HISS run on vacant O site with 2 N occupying 2 adjacent O sites, near the amorphous HfO2/amorphous In2O3 interface, 0.0 Å from interface 1 on the amorphous HfO2 side (remark: one site in one model; a metastable level in HSE06; the defect moves or rebonds away from this site; includes a wider rearrangement of the stack; the same calculation in HSE06 missed its lab check) finished: defect level (+1/0) above EV of a-In2O3 = 2.71 eV